DFT results

When Br incorporated on the Te sublattice in AgAlSTe (I2$_1$2$_1$2$_1$) (sublattice concentration 1/8) is calculated with HSE06 (remark: doubtful: it includes the strain energy of another functional's geometry), the substitution energy E$_{sub}$ is 1.14 eV. We ran HSE06 on a (100) film of PdAu2Sn6 (about 10 Å thick (on the ordered crystal's own axes), with Pb for the outermost Sn) and found that its WF is 4.17 eV. When AuCu$_2$Ni$_2$Zr (Imm2) is calculated with SevenNet-0 (machine-learned potential), the formation energy from the elements is -0.35 eV atom⁻¹. When the CoCu$_2$Ni (11-20) surface (R3m) (d$_{slab}$ = 5.0 Å) is calculated with EAM (force field), the surface energy is 1.92 J m-2.